Q: What does r2SCAN ΔSCF on r2SCAN+rVV10 geometries give for a Nb atom (bonded to 5 Cl, and to Ni of the surface) of intact adsorbed NbCl5 on bare NiAl(110) (coverage 1.08 per nm²) (remark: not checked against measurements; about the mean of a spin-split line; less sure for a transition metal in a compound)?
A: The work-function-corrected Nb 3d5/2 binding energy shift vs. Nb with 5 bonded Cl neighbours in NbCl₅ vapour (Φ of the adsorbate-free surface added) is -5.89 eV, the initial-state Nb 3d5/2 binding energy shift (vs. Nb bound to 5 Cl in gaseous NbCl₅, work function of the adsorbate-free surface added) is -2.31 eV and the final-state (FS) term of the Nb 3d5/2 CLS (ref. Nb bound to 5 Cl in NbCl₅ gas, adsorbate-free surface WF added) is -3.58 eV.

Q: What does r2SCAN meta-GGA give for an O atom (neighbours Zn at 1.89 Å (which has 3 O), Zn at 1.95 Å (5 O), Zn at 1.98 Å (5 O); 3.06 Å from the defect) at interstitial H (charge -1; as H on metal; nearest metals Zn at 1.6 Å, Zn at 1.6 Å, Ga at 3.0 Å, Zn at 3.5 Å and Zn at 3.6 Å) in amorphous gallium zinc oxide with an atomic Ga:Zn ratio of 1:2 (remark: such values missed their lab check; a learned potential made the glass; usually not the lowest form at this charge; includes a lasting rearrangement of the glass)?
A: The ¹⁷O quadrupolar coupling constant C_Q is 2.96 MHz and the asymmetry ηQ of the quadrupole coupling tensor is 0.46.

Task: estimate the ωB97X-D3(BJ) result for the isolated-molecule transition state of the protolysis AlH(CH₃)₂ + (CH₃)₃CNH₂ → AlH((CH₃)₃CNH)(CH₃) + CH₄ (singlet path).
Answer: abs(ν_imag) 1534 cm^-1, d(Al–H) of the additional bond between the reactants 1.80 angstrom, Mayer bond order of the additional Al–H bond between the two reactants 0.18 and Hirshfeld group charge Q of the atoms originating from the first reactant -0.05 e

Q: What does r2SCAN on HSE06 geometries give for C on Si's site next to Ge on Si's site in beta-Si3N4 (space group P63/m) (charge +1, spin 1/2, about C1 symmetry)?
A: The total spin population on the C atoms is 0.00 electrons, the total spin population on the Ge atoms is 0.00 electrons, the total spin population on the N atoms is 0.99 electrons and the total spin population on the Si atoms is 0.01 electrons.

Task: estimate the r2SCAN on r2SCAN+rVV10 geometries result for 2H-WSe2 (P63/mmc) with O on 6.25% of the Se sites (2.0×10²¹ cm⁻³) (bulk layered crystal, periodic array of neutral dopants, at the undoped r2SCAN+rVV10 lattice, no spin-orbit coupling) (remark: not checked against measurements).
Answer: valence-band shift ΔEv relative to the undoped crystal, aligned at the host cores 0.176 eV, VBM spectral weight 85 %, O contribution to the valence band maximum 7.8 %, energy shift of the bottom of the conduction band on doping, with the cores of the host atoms lined up 0.137 eV, conduction-band-edge spectral weight after doping 83 % and O character of the CBM 1.2 %

Q: What does rev-vdW-DF2 give for the band of the O-H stretch of OH bonded to Hf (one mode per cell) at the reacting site after the step Hf-O-H* + AlMe3 → Hf-O-AlMe2* + CH4 (earlier: HfCl4 binds at O-H and loses Cl as HCl, then H2O replaces the grafted group's Cl with OH, releasing HCl (three times)) on α-cristobalite SiO₂(101) surface with 4.9 single silanol groups per nm² (1.6 nm² cell) (remark: such values missed their lab check in r2SCAN+rVV10; the product may have lower forms)?
A: The harmonic vibrational frequency is 3736 cm^-1.

Q: What does rev-vdW-DF2//r2SCAN+rVV10 give for XeF₂ on Si(111) whose top Si atoms each carry one CH₃ (coverage 0.87 per nm², intact) (remark: not checked against measurements; the gap nearly closes, so it's sensitive to the cell and method; at best metastable, as a reacted form is lower in r2SCAN+rVV10)?
A: The adsorption energy (negative if bound) is -0.19 eV.

Q: What does LAK on r2SCAN geometries give for an O atom (bonded to 3 Ga; 2.81 Å from the defect) at an O vacancy (charge +2; the missing O was bonded to 3 Ga; nearest metals Ga at 1.7 Å, Ga at 2.4 Å, Ga at 2.7 Å, Ga at 2.9 Å and Ga at 3.2 Å) in amorphous gallium zinc oxide with an atomic Ga:Zn ratio of 5:1 (remark: such values missed their lab check; a learned potential made the glass)?
A: The ¹⁷O quadrupolar coupling constant C_Q is 4.94 MHz.